Simulation summary

According to SevenNet-l3i5+D3(BJ) (machine-learned potential), RbNa2Au3Sb2 (R-3m) has an E_form of -0.40 eV/atom.
According to LDA, Zn3V2O8 (Cmce) (remark: doubtful: it includes the strain energy of another functional's geometry) has an E_form of -2.22 eV/atom.
According to MACE-MPA-0 (machine-learned potential), SrCa2ZnO4 (Cmcm) has an E_form of -2.62 eV/atom.
At the r²SCAN level, BaMgInGa3 (P3m1) shows an E_form of -0.35 eV/atom.
At the PET-OMat-S (machine-learned potential) level, TiAu8 (I4/mmm) shows an E_form of -0.13 eV/atom.
At the r²SCAN level, Zr4In2N (I41/amd) shows an E_form of -0.84 eV/atom.
At the MS-B86bl level, CaTi2N3 (Immm) (remark: doubtful: it includes the strain energy of another functional's geometry) shows an E_form of -1.39 eV/atom.
According to LDA, Ag6ZnGa5 (C2/m) (remark: doubtful: it includes the strain energy of another functional's geometry) has an E_form of 0.00 eV/atom.
At the PET-MAD-S 1.6 (machine-learned potential) level, Sn2PbCdS4 (P4/mmm) shows an E_form of -0.54 eV/atom.
According to OFR2, Sc2Se3 (R-3c) (remark: doubtful: it includes the strain energy of another functional's geometry) has an E_form of -1.80 eV/atom.
According to SevenNet-l3i5 (machine-learned potential), CuGePS (R3m) has an E_form of -0.24 eV/atom.
At the PBEsol level, Ti3Ir2NiGa3 (P-62m) shows an E_form of -0.77 eV/atom.